Simulation summary

At the LDA level, SrTaP₂O₈ in C2/m shows a DOS within ~0.4 eV of EF of 0.440 states/eV per atom.
At the PBEsol level, Ag2In2SeSTe2 in P1 shows a G_Hill of 14.63 GPa, a Young's modulus (Voigt–Reuss–Hill average) of 39.95 GPa, a highest zone-center phonon frequency of the computed cell of 283.9 cm⁻¹, an excess enthalpy over a mechanical mixture of Cc AgInSTe and Cc AgInSeTe of 0.192 meV per atom, an isotropic Poisson ratio (VRH) of 0.366 and a polycrystalline P-wave velocity of 3.447 km s⁻¹.
At the MACE-MPA-0 (machine-learned potential) level, LaYCu₂O₂Te₂ in P4mm shows a G_Hill of 26.60 GPa, a Young's modulus (Voigt–Reuss–Hill average) of 71.20 GPa, a stiffness matrix element C11 of 139.4 GPa, a stiffness matrix element C12 of 45.60 GPa, a stiffness matrix element C13 of 52.51 GPa and a stiffness matrix element C33 of 91.40 GPa.
At the r²SCAN+SOC level, CsZnTlF₄ in I4mm (uniaxially strained by +3% along [001]) shows a calculated electronic band gap of 4.4 eV.
At the PBEsol level, ordered YHf₀.₅Ti₁.₅Ir₂ in C222 shows a DOS within ~0.2 eV of EF of 0.967 states/eV per atom.
According to HSEsol, Ba₂MoCuN in P4/mmm (remark: doubtful; without LO-TO splitting) has a highest phonon wavenumber at q = 0 (without LO–TO splitting) of 490 cm⁻¹.
At the LDA level, Ca₅Pd in P6̄2m shows a DOS within ~0.2 eV of EF of 0.890 states/eV per atom.
At the rev-vdW-DF2 level, CaAs2S4 in R-3m shows a mean atomic volume of 21 A^3/atom.
According to HSE12, Hf₂ZrN₂ in R3̄m has a calculated electronic band gap of 0.0 eV.
At the BEEF-vdW level, TaIrPtNi in I4̄m2 (remark: without LO-TO splitting) shows a highest phonon wavenumber at q = 0 (without LO–TO splitting) of 202 cm⁻¹.
At the HISS level, KRbLaYS₄ in P2/m (remark: doubtful) shows a conduction-band effective mass of 0.56 m₀.
At the PBEsol level, ScZrZn₄Ga₂ in P6̄m2 shows a minimum optical phonon frequency ω_min at the Γ point (imaginary modes negative) of 93.56 cm⁻¹, a phonon contribution to the basal-plane electrical resistivity at 300 K of 91.50 μΩ-cm, a phonon resistivity ρph parallel to c at T = 300 K of 61.74 μΩ-cm, an electron-phonon coupling strength λ of 0.845 and a conduction-electron mean free path at 300 K of 2.306 nm.
At the PET-OMat-S (machine-learned potential) level, HfZrMoRh in P4mm (pressurized to 9 GPa) shows a minimum optical phonon frequency ω_min at the Γ point (imaginary modes negative) of 99.35 cm⁻¹.
At the LDA level, ordered Cs₀.₅K₀.₂₅Rb₀.₂₅CaSb in I4mm (uniaxially strained by -1% along [100]) shows a mean atomic volume of 38 A^3/atom.
At the PBEsol level, InAl₇N₅AsP₂ in Pm (uniaxially strained by +2% along [010]) (remark: without LO-TO splitting) shows a highest phonon wavenumber at q = 0 (without LO–TO splitting) of 712 cm⁻¹.
According to PBEsol, Cu₃AsSe₄ in P4̄3m has a mean atomic volume of 21 A^3/atom.